DFT results

According to DFT (PBEsol), randomly distributed substitutional Ta on Al sites in RuAl (space group Pm-3m) (2.8 defects per 100 lattice sites, i.e. 6% of the Al sublattice) has a minimum Ta–Ta nearest-neighbor distance of 3.10 angstrom, a d_min(Ta–Al) of 2.91 angstrom, a d_min(Ta–Ru) of 2.57 angstrom, a minimum Al–Al nearest-neighbor distance of 2.92 angstrom, a d_min(Al–Ru) of 2.55 angstrom and a minimum Ru–Ru nearest-neighbor distance of 2.92 angstrom.